First-principles data

defect complex V_O + 2 H near the heterointerface of an amorphous Al2O3 film on amorphous InGaZnO4, d_int = 2.0 Å (in a-Al2O3, from interface #2)
functional: HISS
remark: one site in one model; a lower structure may be missing; the passivant doesn't stay bonded at the defect; includes a wider rearrangement of the stack; an unsure charge correction; its depth differs with its charge; not checked against measurements
binding energy (positive if bound) relative to 2 free H atoms (Fermi level at the VBM of amorphous InGaZnO4): 11.37 eV
binding energy (positive if bound) relative to 2 free H atoms (Fermi level at mid-gap of amorphous InGaZnO4): 7.82 eV

defect complex V_O + 2 H near the heterointerface of an amorphous Al2O3 film on amorphous InGa3Zn2O8, d_int = 0.4 Å (in a-Al2O3, from interface #2)
functional: DFT-HSE06
remark: one site in one model; includes a wider rearrangement of the stack; a lower structure may be missing; not checked against measurements
binding energy (positive if bound) relative to 2 free H atoms (charge +2 before and after): 4.70 eV
binding energy (positive if bound) relative to 2 free H atoms (Fermi level at the CBM of amorphous InGa3Zn2O8): 4.70 eV